{"formula": "gas-phase reaction Nb(SiH3)Cl4 → NbCl4 + SiH3", "xc": "PBE0-D3(BJ)", "r(Nb-Si), leaving ligand, reactant geometry [Å]": 2.636, "Σ(Wiberg-Mayer bond orders) to the leaving ligand": 0.87, "relaxed stretching force constant of the bond being broken [N/m]": 126, "q_Bader(LG), reactant (LG = leaving group) [e]": 0.07, "ΔE_elec for dissociation into unrelaxed fragments [kJ mol⁻¹]": 188}